{"formula": "bare W(110)", "case": "reaction [C7H18NSi]* + Hf(NMe2)4 → NMe2* + [C7H18NSi]Hf(NMe2)3* (Hf(NMe2)4 = tetrakis(dimethylamido)hafnium) at a full inhibitor layer of (diethylamino)trimethylsilane (bound by SiMe3(NEt2) → SiC7H18N* + ½ H2; 2.0 per nm²), 1.48 nm² cell, gas at 10 Pa", "xc": "transition-state theory on optB88-vdW//r2SCAN+rVV10", "remark": "not checked against measurements; an unconfirmed saddle; its electronic state is in doubt; the product can fall back, so it assumes a further step that takes 1 s; with estimated vibrations", "log10 of the net turnover frequency in s⁻¹ at 150 °C, neglecting competing reactions": -22.4, "log10 of the net turnover frequency in s⁻¹ at 250 °C, neglecting competing reactions": -19.4, "log10 of the net turnover frequency in s⁻¹ at 350 °C, neglecting competing reactions": -18.5}
{"formula": "a-HfO2 (6.7 OH/nm²)", "case": "reaction O-H* + HfCl4 → O-HfCl3* + HCl at a full inhibitor layer of butylamine (bound by BuNH2 + OH* → C4H10N* + H2O; 4.2 per nm²), less one molecule per cell,, 1.19 nm² slab cell, gas phase at 10 Pa", "xc": "transition-state theory on rev-vdW-DF2//r2SCAN+rVV10", "remark": "not checked against measurements; an unconfirmed saddle; one patch of a glass that a learned potential made; the separated products may be too high; with estimated vibrations", "log10 of the net turnover frequency in s⁻¹ at 150 °C, neglecting competing reactions": 1.3, "log10 of the net turnover frequency in s⁻¹ at 250 °C, neglecting competing reactions": 3.5, "log10 of the net turnover frequency in s⁻¹ at 350 °C, neglecting competing reactions": 4.0}